Calculations on the reaction O-SiCl3* + H2O → O-SiCl2(OH)* + HCl (co-reactant's ligand exchange; following O-H* + SiCl4 → O-SiCl3* + HCl; the grafted Si is bonded to one O of the surface) on amorphous SiO2 with 4.1 OH per nm² (1.45 nm² cell) with ωB97M-V//r2SCAN+rVV10 with a CCSD(T) cluster correction (remark: r2SCAN+rVV10 missed its lab check on barriers; a higher saddle may lie on the way; one patch of a glass that a learned potential made) yield a barrier height referenced to the adsorbed state of 0.95 eV, a saddle-point energy relative to the separated reactants of 0.44 eV and a reverse barrier from the adsorbed products of 0.93 eV.
With r2SCAN on r2SCAN+rVV10 geometries, we obtain for the reaction Si-C + HBr → Si-Br + H-C of one molecule with one Si-C bond in hydrogenated amorphous SiCN with 39 atomic percent hydrogen (simulated as Si36N22C28H54) (at the bond giving the lowest saddle point located) (remark: barely checked against measurements; the glass is a bond-switching model; probably about 0.2 eV too low, to judge by coupled cluster on molecules; the molecule may have easier ways to react) an energy barrier relative to the most stable pre-reaction complex at the bond of 0.34 eV.
With r2SCAN+rVV10, we obtain for the reaction PH3(g) → PH2* + H* (dissociative adsorption) at the two atoms of one dimer (bare Si and bare Si) on clean Si(001)-2×1 (2.36 nm² cell) (remark: this method missed its lab check on barriers) a barrier height referenced to the adsorbed state of 0.71 eV, a saddle-point energy relative to the separated reactants of -0.59 eV and an activation energy of the reverse reaction of 1.80 eV.
With r2SCAN+rVV10, we obtain for the reaction C2H2(g) → C2H2* (addition to dangling bonds; one C atom bonds to the bare site) at a bare Si atom at a step's edge on otherwise hydrogen-terminated 4H-SiC(000-1) surface with steps one bilayer high (next to an H-covered Si atom, in-plane cell area 2.62 nm²) (remark: this method missed its lab check on barriers; a lower path may exist) a barrier height referenced to the adsorbed state of 0.11 eV, a saddle-point energy relative to the separated reactants of -0.12 eV, an activation energy of the reverse reaction of 1.17 eV and an energetic span of the reaction path (largest rise from any state to a later one) of 0.11 eV.
With HSE06-D3(BJ)//r2SCAN+rVV10, we obtain for the etch step (*Ge)2GeCl2 + Cl(g) → (*Ge)GeCl3 + *Ge• (Cl• breaking the Ge-Ge back bond; once the site has reacted with 1 Cl2) on Cl-terminated Ge(100)-(2×1), one Cl per dimer atom (1.28 nm² surface cell) (remark: this method missed its lab check on barriers; includes the strain of a crowded layer; semilocal DFT tends to lower or remove radicals' barriers; the path was followed in a higher electronic state) an E(TS) − E(adsorbed state) of 0.19 eV and an activation energy of the reverse reaction of 2.13 eV.
Calculations on the reaction [C6H6N]* + MoOCl4 → Cl* + [C6H6N]MoOCl3 at a full inhibitor layer of aniline (bound by aniline + OH* → C6H6N* + H2O; 4.5 per nm²) on OH-terminated amorphous Al2O3 (7.2 OH nm⁻²) (1.11 nm² supercell) with r2SCAN+rVV10 (remark: not checked against measurements; a higher saddle may lie on the way; from a constrained structure, not a true saddle; one patch of a glass that a learned potential made; the adsorbed precursor is ionized, so this holds only at about one per cell; the constraint may raise the top; the slab has a lower form) yield a surface reaction barrier starting from the adsorbed state of 3.42 eV.
Calculations on the reaction EtOH → C2H5O* + H* (by C-H scission, on the surface's metal atoms; EtOH = ethanol) on bare TiN(100) slab (1.16 nm² supercell) with rev-vdW-DF2//r2SCAN+rVV10 (remark: r2SCAN+rVV10 missed its lab check on barriers) yield a surface reaction barrier starting from the adsorbed state of 1.79 eV and an E_TS − E(separated reactants) of 1.01 eV.
With HSE06-D3(BJ)//r2SCAN+rVV10, we obtain for the reaction SnH3* → SnH* + H2(g) (elimination from an adsorbed fragment; the group's H leaves with one of its own H atoms) at two bonded surface atoms (Ge-SnH3 and Ge-H) on hydrogen-passivated silicon (110) surface outside the reaction site (1.25 nm² surface cell) (remark: not checked against measurements; a higher saddle may lie on the way; the surface rearranged as it relaxed) an energy barrier of 1.43 eV and a reverse barrier from the adsorbed products of 0.93 eV.
Calculations on the reaction N-H* + Ti(NMe2)4 → N-Ti(NMe2)3* + HNMe2 (first ligand exchange) on β-Si3N4(0001) with 6.0 NH2 and 6.0 NH per nm² (1.50 nm² cell) with RPBE//r2SCAN+rVV10 (remark: r2SCAN+rVV10 missed its lab check on barriers) yield a barrier height referenced to the adsorbed state of 1.85 eV, a saddle-point energy relative to the separated reactants of 2.44 eV and a reverse barrier from the adsorbed products of 0.23 eV.
With r2SCAN+rVV10, we obtain for the reaction NH3(g) + H* → NH2* + H2(g) (exchange with a surface group; the molecule's H atom bonds to the surface group's H atom, and the rest of the molecule stays on the surface) at a surface Al atom on H-covered AlN(0001) (H on three top atoms in four, 1.00 nm² cell) (remark: not checked against measurements) a barrier height referenced to the adsorbed state of 1.47 eV, a saddle-point energy relative to the separated reactants of -1.27 eV and a reverse barrier from the adsorbed products of 0.68 eV.
With r2SCAN+rVV10, we obtain for the reaction SiHCl3(g) → SiHCl2* + Cl* (dissociative adsorption) at the two atoms of one dimer (bare Si and bare Si) on otherwise H-covered Si(001)-2×1, with one As atom just under the site (2.36 nm² cell) (remark: this method missed its lab check on barriers) a barrier height referenced to the adsorbed state of 0.26 eV, a saddle-point energy relative to the separated reactants of -0.12 eV, an activation energy of the reverse reaction of 1.46 eV and an energetic span of the reaction path (largest rise from any state to a later one) of 0.26 eV.
Calculations on the reaction MoO2Cl2 → MoO2Cl* + Cl* on hydroxylated wurtzite ZnO(0001), with 5.6 bridging OH per nm² (1.08 nm² cell) with r2SCAN+rVV10 (remark: this method missed its lab check on barriers; a higher saddle may lie on the way; a lower path may exist; includes a rearrangement of the surface; other bonds change too; the polar slab has an unscreened field) yield a surface reaction barrier starting from the adsorbed state of 0.20 eV.